With rSCAN, we obtain for YIr3AlB [P63/mmc] (remark: doubtful: it includes the strain energy of another functional's geometry) an E_form of -0.7 eV per atom.